Relaxed structures from a DFT study of a free-standing 1.5 nm thick (100) film of Nb3Al (Pm-3n); 11 atomic layers, both faces Al/Nb-terminated

They can include metastable forms, forms that only their symmetry keeps from distorting, and reference structures, such as a clean host or a free molecule. Many lattices were held, and may come from another functional.

A film (6 Al and 17 Nb atoms), relaxed in PBEsol:
23
Lattice="5.2049 0 0 0 5.2049 0 0 0 28" pbc="T T F"
Al 2.594 2.641 7.64
Nb 1.286 0.033 7.791
Nb 3.926 0.031 7.779
Nb 5.193 2.612 8.783
Nb 2.617 1.301 10.12
Al 0.012 0.003 10.229
Nb 2.618 3.918 10.174
Nb 0.008 2.601 11.449
Nb 3.884 0.042 12.7
Al 2.6 2.605 12.717
Nb 1.317 5.166 12.74
Nb 5.186 2.633 14.004
Al 5.204 0.009 15.291
Nb 2.644 1.293 15.269
Nb 2.561 3.931 15.309
Nb 0.004 2.597 16.56
Al 2.603 2.605 17.78
Nb 3.894 5.202 17.843
Nb 1.307 5.204 17.88
Nb 5.201 2.636 19.226
Nb 2.586 1.33 20.214
Nb 2.583 3.895 20.235
Al 5.183 0.03 20.368

A film (6 Al and 17 Nb atoms), relaxed in PBEsol:
23
Lattice="5.2049 0 0 0 5.2049 0 0 0 28" pbc="T T F"
Al 2.602 2.602 7.638
Nb 1.282 0 7.782
Nb 3.923 0 7.782
Nb 0 2.602 8.78
Nb 2.602 1.293 10.145
Nb 2.602 3.912 10.145
Al 0 0 10.227
Nb 0 2.602 11.447
Nb 1.323 0 12.716
Nb 3.882 0 12.716
Al 2.602 2.602 12.712
Nb 0 2.602 14
Al 0 0 15.288
Nb 2.602 1.28 15.284
Nb 2.602 3.925 15.284
Nb 0 2.602 16.553
Al 2.602 2.602 17.773
Nb 1.309 0 17.855
Nb 3.896 0 17.855
Nb 0 2.602 19.22
Nb 2.602 1.32 20.218
Nb 2.602 3.885 20.218
Al 0 0 20.362

A film (6 Al and 17 Nb atoms, net moment 0.4 μB), relaxed in r2SCAN:
23
Lattice="5.2049 0 0 0 5.2049 0 0 0 28" pbc="T T F"
Al 2.6 2.642 7.559
Nb 1.283 0.034 7.682
Nb 3.937 0.032 7.666
Nb 5.199 2.621 8.694
Nb 2.612 1.312 10.07
Nb 2.616 3.917 10.12
Al 0.009 0.007 10.161
Nb 0.016 2.603 11.42
Nb 3.895 0.043 12.675
Al 2.601 2.606 12.699
Nb 1.31 5.166 12.711
Nb 5.179 2.64 14.004
Al 0.002 0.009 15.31
Nb 2.646 1.301 15.297
Nb 2.565 3.921 15.334
Nb 0.005 2.593 16.589
Al 2.602 2.605 17.848
Nb 1.298 0.002 17.935
Nb 3.898 5.202 17.893
Nb 5.195 2.625 19.315
Nb 2.58 1.333 20.325
Nb 2.583 3.882 20.344
Al 5.179 0.018 20.449
